Computed values

[DFT-r2SCAN] orthorhombic Zr₂NbTi₃Ge₂Si (Amm2): ρ = 6.307 g/cm3, average distance from each atom to its closest neighbor = 2.646 Å, unit cell dimension a = 3.704 Å, unit cell dimension b = 12.06 Å, c = 6.980 Å, avg. distance from Zr to its 11 NNs = 2.967 Å
[N12] Cu4As (I4/m), (110) surface, 8.2 Å film: specific surface energy = 0.42 J m⁻²
[DFT-HSE06] trigonal SrZrTeO₆ (P312), Liᵢ× center, pure-element reservoirs, 27-atom supercell (remark: doubtful: it includes the strain energy of another functional's geometry): energy of formation = -0.82 eV
[DFT (LDA)] orthorhombic CsPbCl₂Br (Cmmm), Au_Pb center, 1/6 substitution (remark: doubtful): energy of substitution = 3.05 eV